Calculated properties

Within HSE06 (on a learned potential's structures, which DFT didn't relax again where its forces were small, with any size correction from that potential's own relaxations, and in HSE06's lattice), Mg<sub>6</sub>Hf<sub>9</sub>N<sub>16</sub> (P2, monoclinic) (ion: Cu, by: interstitial, directions: 1) is found to have a HSE06 migration barrier of interstitial Cu along the lowest-energy path of 6.58 eV.

Within a search for hops corrected in HSE06 (with a learned potential, which alone relaxed some or all structures), zinc-blende SiC (ion: Cu, by: interstitial, directions: 1) is found to have a HSE06 migration barrier of interstitial Cu along the lowest-energy path of 1.61 eV.

Within HSE06 (on a learned potential's structures, which DFT didn't relax again where its forces were small, with any size correction from that potential's own relaxations, and in HSE06's lattice), Na<sub>3</sub>Ca<sub>3</sub>NbO<sub>7</sub> (R3, rhombohedral) (ion: Cu, by: interstitial, directions: 1) is found to have a HSE06 migration barrier of interstitial Cu along the lowest-energy path of 0.81 eV.

Within HSE06 (on a learned potential's structures, which DFT didn't relax again where its forces were small, with any size correction from that potential's own relaxations, and in HSE06's lattice), Si<sub>35</sub>C<sub>37</sub> (P-4m2, tetragonal) (ion: Cu, by: interstitial, directions: 1) (remark: here with no correction for the supercell's size) is found to have a HSE06 migration barrier of interstitial Cu along the lowest-energy path of 2.19 eV.

ZnAl2GeN4 (I-4) (ion: Cu, by: interstitial, directions: 1) was studied in a search for hops corrected in HSE06 (with a learned potential, which alone relaxed some or all structures), where its HSE06 migration barrier of interstitial Cu along the lowest-energy path equals 1.35 eV.

Within HSE06 (on a learned potential's structures, which DFT didn't relax again where its forces were small, with any size correction from that potential's own relaxations, and in HSE06's lattice), Ba2Cr2Ti4O13 (C2/m) is found to have a HSE06 migration barrier of interstitial Cu along the lowest-energy path of 0.61 eV.

Within HSE06 (on a learned potential's structures, which DFT didn't relax again where its forces were small, with any size correction from that potential's own relaxations, and in HSE06's lattice), GaCrRh<sub>2</sub>O<sub>6</sub> (C2/c, monoclinic) (ion: Cu, by: interstitial, directions: 1) is found to have a HSE06 migration barrier of interstitial Cu along the lowest-energy path of 1.77 eV.

GaCr(BO<sub>3</sub>)<sub>2</sub> (R-3, rhombohedral) was studied in HSE06 (on a learned potential's structures, which DFT didn't relax again where its forces were small, with any size correction from that potential's own relaxations, and in HSE06's lattice) (remark: here with no correction for the supercell's size), where its HSE06 migration barrier of interstitial Cu along the lowest-energy path equals 0.73 eV.